Simulation summary

Zr2Hg3 in I4/mmm, #139 by DFT (PBEsol) => computed energy band gap 0.00 eV
Au (gold) in P63/mmc, #194 by r2SCAN+rVV10, quasi-harmonic to first order => direction-averaged linear expansion coefficient αL(300 K) computed with the r2SCAN functional 14.1 ppm/°C, mean linear CTE (300–1000 K, r2SCAN) 14.5 ppm/°C, average Grüneisen parameter at 300 K (r2SCAN) 1.74, r2SCAN thermal pressure coefficient at 300 K 3.74 MPa/K [measured: Au (Fm-3m): linear thermal expansion coefficient = 14.3 10⁻⁶/K (298 K); Au (fcc, Fm-3m): Grüneisen parameter = 3.17]